formula; space group; method; remark; lowest zone-center optical phonon frequency (negative if imaginary) [1/cm]
orthorhombic Ru3SiSn2; No. 65; r²SCAN; doubtful; -40.55
orthorhombic B4VW; No. 71; PET-OMat-S (machine-learned potential); -; 158.2